Calculated properties

ZrO2 in the monoclinic P21/c phase, Y substituting on 6.25% of cation sites and H on 3.12% of anion sites, stress-free, one quasi-random Zr30Y2O62H2 cell; PBEsol; mean static permittivity (at fixed strain): 19.9; lowest principal static permittivity (at fixed strain): 16.6; middle principal static permittivity (at fixed strain): 20.8; highest principal static permittivity (at fixed strain): 22.4